Computed values

With PBEsol, we obtain for PdFeZr4P2 (Pm) an average nearest-neighbor distance at the 9-coordinate Fe site of 2.624 Å.